First-principles data

compound; case; method; remark; mean electrostatic potential at the atomic positions in layer 5 referenced to that in layer 4 (bottom layer counted first) [mV]; Δne transferred upwards from layer 4 to layer 5 [×10¹² cm⁻²]
a 5-layer stack of MoS2 in AbA CaC AbA BaB AbA stacking; sites lettered from the bottom, anions in capitals; r2SCAN+rVV10; not checked against measurements; -7.5; 0.07